crystal; symmetry; system; functional; remark; result
HfS6Zr2; P-31m, #162; on the lattice of HfTi2S6; MACE-MPA-0+D3(BJ) (machine-learned potential); -; bulk modulus 69 GPa
BCuS2; P2_1, #4; +1.5% uniaxial strain along [001]; mBJ; doubtful; hole mass (harmonic mean over directions) 1.590 m_e
Ti3VN4; Cmmm; -0.75% biaxial strain in the (001) plane; r2SCAN; -; "lattice constant a 5.892 Å; lattice constant b 8.353 Å; lattice constant c 2.993 Å; density 5.650 g/cm³; mean distance to the nearest neighbour 2.088 Å; shortest distance from Ti to its first shell of neighbours 2.087 Å"
CdNi2Ta; P4/mmm, #123; -; HSEsol; -; lowest optical phonon at the zone centre (negative if imaginary) 91.03 cm⁻¹